DFT results

Formula	Space group	lab value	Theory	Remark	Formation enthalpy [eV atom⁻¹]
CsIrS₂	R3̄m	-	SevenNet-l3i5 (machine-learned potential)	-	-0.56
Ba3V2O8	R-3m	-	HSE06	-	-2.98
Rb₂InBiIBr₅	P1	-	r2SCAN	-	-1.37
GdAlO₃	R3̄c	GdAlO3 (perovskite, Pnma): formation enthalpy -1785 kJ/mol (298 K)	PBEsol	-	-3.42
WRu2Ga	Fm-3m	-	revTPSS	-	-0.16
ScAl₃Ga₂N₆	P3m1	-	PBEsol	-	-1.17
MgPb₃Sn₂Te₆	P3m1	-	PET-OMAD-S (machine-learned potential)	-	-0.41
Cs2SiCl6	Fm-3m	-	PET-MAD-S 1.6 (machine-learned potential)	-	-1.81
HfTi₂Ru₃Fe₃Ge₃	Imm2	-	AM05	doubtful: it includes the strain energy of another functional's geometry	-0.59
NaO₂Cl	Cmcm	NaO2Cl (C2/c): formation enthalpy -72.65 kcal/mol, or -0.7876 eV/atom (298 K)	r²SCAN+D4	-	-0.72
CoPdAg₂In	P3m1	-	AM05	doubtful: it includes the strain energy of another functional's geometry	0.21
Na₂HfBr₂I₄	C2/m	-	HSE06	-	-1.41
Ga₃AlP₂As₂	Fmm2	-	PBEsol	-	-0.39
ZrSnS₂Se₂	Imm2	-	PET-OMAD-S (machine-learned potential)	-	-0.87
LiSc₂NbO₆	R3	-	r²SCAN+rVV10	doubtful: it includes the strain energy of another functional's geometry	-3.38
BaHgAsH	P4/nmm	-	LDA	-	-0.73